Within DFT-LDA, FeNi2HgN in P4/mmm is found to have a magnetic moment of 0.4 μB per atom.
Within MACE-MPA-0 (machine-learned potential), ZnSnF6 (zinc hexafluorostannate) in R-3 is found to have a lowest optical-branch frequency at the BZ center (negative for an imaginary mode) of 91.16 cm-1.
Within r2SCAN meta-GGA, ordered GaAs0.625Sb0.375 in R3m (remark: doubtful: two programs disagree under PBEsol) is found to have a c lattice constant of 81.05 Å.
Si7C in P-4m2 (+0.5% biaxial strain in the (001) plane) was studied in MS1, where its total energy per atom referenced to zero strain equals 0.530 meV/atom and its mean in-plane stress σ_∥ (positive = tensile) equals 1.066 GPa.
GaGeO3 in P-31m (-3.6% uniaxial strain along [11-20]) was studied in r2SCAN meta-GGA, where its total energy per atom referenced to zero strain equals 11.83 meV/atom and its σ_uniaxial (tensile > 0) equals -8.309 GPa.
KInSTe in Cc was studied in MACE-MPA-0 (machine-learned potential), where its E_f equals -0.8 eV per atom.
V4C2PS in P-6m2 was studied in SevenNet-l3i5 (machine-learned potential) (remark: without LO-TO splitting), where its highest-frequency Γ mode without LO–TO splitting equals 636 cm-1.
V2MoAu in P4/nmm was studied in r2SCAN meta-GGA, where its lattice parameter along the a axis equals 3.099 Å, its c lattice constant equals 12.39 Å, its mass per unit volume equals 11.02 g/cm³ and its average nearest-neighbor distance ⟨d_NN⟩ equals 2.640 Å.
Within GGA-PBEsol, NaLuPo2 in R-3m (+2.4% uniaxial strain along [11-20]) (remark: without LO-TO splitting) is found to have a highest-frequency Γ mode without LO–TO splitting of 146 cm-1.
Within HSE06 hybrid DFT, KAgO2 in C2/c (+1.5% biaxial strain in the (001) plane, other dimensions held) is found to have a calculated E_gap of 2.9 eV.
ordered Mg0.5Hg0.5SiAs2 in I-4 was studied in PET-OMat-S (machine-learned potential), where its V/N equals 24 Å3/atom.
Within SevenNet-l3i5 (machine-learned potential), InAl5As3P3 in P3m1 is found to have a lowest optical-branch frequency at the BZ center (negative for an imaginary mode) of 36.34 cm-1.